First-principles data

harmonic transition-state theory on r2SCAN+rVV10//rev-vdW-DF2 gives the reaction CHCHO* → HCO* + CH* on Mo(111) (remark: the same calculation in rev-vdW-DF2 missed its lab check on barriers) a log10(kf/s⁻¹) at 200 °C of 6.1, a log10(kf/s⁻¹) at 300 °C of 7.2, a log10(kf/s⁻¹) at 400 °C of 8.0 and a lg(k_rev/s⁻¹) at 300 °C, site-normalised, unit coverages of 8.8.
harmonic transition-state theory on optB88-vdW//rev-vdW-DF2 gives the reaction Al(C2H5)2Br* → Al(C2H5)2* + Br* on Al/Sc-terminated Al3Sc(111) (remark: the same calculation in rev-vdW-DF2 missed its lab check on barriers; an earlier saddle may be higher; no saddle was found on the path) a log10(kf/s⁻¹) at 200 °C of 12.9, a log10(kf/s⁻¹) at 300 °C of 13.0, a log10(kf/s⁻¹) at 400 °C of 13.1, a lg(k_rev/s⁻¹) at 300 °C, site-normalised, unit coverages of 12.2 and a log10 of the reactive sticking coefficient at 300 °C of 0.0.
harmonic transition-state theory on optB88-vdW//rev-vdW-DF2 gives the elementary step cyclo[CCCH2CH2CCHCH2CH]* → cyclo[CCCH2CH2CCCH2CH]* + H* on the Rh(211) surface (remark: the same calculation in rev-vdW-DF2 missed its lab check on barriers) a log10(kf/s⁻¹) at 200 °C of 10.0, a log10(kf/s⁻¹) at 300 °C of 10.5, a log10(kf/s⁻¹) at 400 °C of 10.9 and a lg(k_rev/s⁻¹) at 300 °C, site-normalised, unit coverages of 4.5.
harmonic transition-state theory on r2SCAN+rVV10//rev-vdW-DF2 gives the formation of CCCC* and adsorbed atomic carbon from CCCCC* on Al-terminated gamma-TiAl(110) (remark: the same calculation in rev-vdW-DF2 missed its lab check on barriers; the saddle has no imaginary mode on a rigid slab; the slab's lower magnetic state isn't used) a log10(kf/s⁻¹) at 200 °C of -5.9, a log10(kf/s⁻¹) at 300 °C of -2.5, a log10(kf/s⁻¹) at 400 °C of -0.2 and a lg(k_rev/s⁻¹) at 300 °C, site-normalised, unit coverages of 1.3.